Computed values

compound; system; method; remark; ΔE relative to on-surface Si [eV]
Si at a subsurface interstitial site of the Al-terminated γ-phase TiAl(110) surface; indices of the four-atom cell, 1.5 Si atoms/nm², most stable site up to 2.15 Å deep; RPBE on rescaled rev-vdW-DF2 geometries; "the same calculation in rev-vdW-DF2 missed its lab check on pure metals; a whole plane shifted sideways, so it may depend on the slab's size; metastable, as a structure with a displaced host atom lies over 1 eV lower; reference state: metastable, as a structure with a displaced host atom lies lower"; 1.82